## dication [CrCl(H2O)5]²⁺ in water, quartet state, octahedral geometry
ωB97M-V/SMD//B3LYP-D4 with no outer waters results
Wiberg index for the chromium–chlorine bond: 0.66
smallest Cr–O(water) Wiberg bond index (WBI): 0.29
Cr–H₂O Wiberg bond order (highest value): 0.35